Calculated properties

According to rev-vdW-DF2, the elementary step Co(CO)3(NO)* → Co(CO)3* + NO* on CoSi(100) (Co/Si termination) precovered with 2.6 N(CH3)2 per nm² (slab area 1.17 × 10⁻¹⁴ cm² per cell) (remark: this method missed its lab check on clean surfaces' barriers; a pose with a barely broken bond is lower; an adsorbed state may be short-lived; it may split as it lands; the layer rearranges into a higher form than its reference, and a lower one may exist; no saddle, as the path falls straight to the products; the top lies below the separated reactants or products) has a barrier along the proposed path, relative to the adsorbed reactant of -0.07 eV.